Calculated properties

[r2SCAN+U] Ba4Y2Cu6NiO15 [#8]: magnetic moment = 0.01 μB/atom
[r2SCAN+rVV10] Cs2Sn3Sb2S10 [#14]: mean Bader basin volume (Cs) = 37.3 Å³, mean Bader basin volume (Sn) = 16.2 Å³, mean Bader basin volume (Sb) = 25.3 Å³, mean Bader basin volume (S) = 31.3 Å³
[DFT (r2SCAN)] Nb2Co3B2 [#12]: mean Bader basin volume (Nb) = 12.4 Å³, mean Bader basin volume (Co) = 11.1 Å³, mean Bader basin volume (B) = 9.1 Å³
[DFT (r2SCAN)] Hf2PdPtSn2 [Pm]: mean Bader basin volume (Hf) = 15.1 Å³, mean Bader basin volume (Pd) = 23.3 Å³, mean Bader basin volume (Pt) = 26.7 Å³, mean Bader basin volume (Sn) = 23.5 Å³
[DFT (r2SCAN)] Ta2CuAu [P4mm]: volume = 16.2 Å³/atom
[DFT (r2SCAN)] ZrPtZn [#63]: colour CIELAB (L*) = 76, colour CIELAB (a*) = 3, colour CIELAB (b*) = 5, colour CIELAB (C*) = 6
[hybrid DFT (HSE06)] ZnZrCl6 [#163]: calculated band gap = 4.61 eV
[DFT (r2SCAN)] Hf3NiP2 [#62]: field gradient Vzz (Ni) = -2.68 ×10²¹ V/m², field gradient's asymmetry (Ni) = 0.76, quadrupole coupling size (Ni) = 10.5 MHz, highest NQR line (Ni) = 5.73 MHz